r²SCAN+rVV10 predicts that antipolar orthorhombic (Pbca) ZrO2 with Co on 6.25% of the cation sites and compensating vacancies on 3.12% of the O sites (stress-free, one quasi-random Zr30Co2O62 cell) (remark: not checked against measurements) has a shortest pseudocubic lattice parameter of 5.022 angstrom, an intermediate axis length of the pseudocubic unit cell of 5.101 angstrom and a longest pseudocubic lattice parameter of 5.246 angstrom.

transition-state theory on r²SCAN+rVV10 (no better than guessing on published processes) predicts that the initial uptake of HfCl4 after the inhibitor (dimethylamino)trimethylsilane (100 Pa; a full layer wherever it stays) on (100)-oriented Cu<sub>2</sub>O carrying 5.6 OH/nm² in bridge sites (simulating copper's native oxide) relative to an amorphous SiO<sub>2</sub> substrate carrying 4.1 OH/nm² (precursor supplied at 10 Pa) (remark: this method missed its lab check on sticking probabilities; first steps on ideal surfaces, not a film's selectivity; one patch of a glass that a learned potential made; the limits are for a further step that takes 1 s or no time; the slab has a lower form; this approach missed its lab check on selectivity; uptake on SiO2 may be too high; uptake on oxidised Cu is rough) has a lower limit of log10(uptake rate on oxidized Cu / uptake rate on SiO<sub>2</sub>) at 150 °C of -5.8, a lower limit of log10(uptake rate on oxidized Cu / uptake rate on SiO<sub>2</sub>) at 250 °C of -4.1, an upper limit of log10 of the uptake rate on oxidized Cu over that on SiO<sub>2</sub> at 150 °C of 0.8 and an upper limit of log10 of the uptake rate on oxidized Cu over that on SiO<sub>2</sub> at 250 °C of 0.5.